Calculated properties

Sc₃In₃TiSe₈ (R-3m) by PBEsol → mean atomic volume 24.4 Å³/atom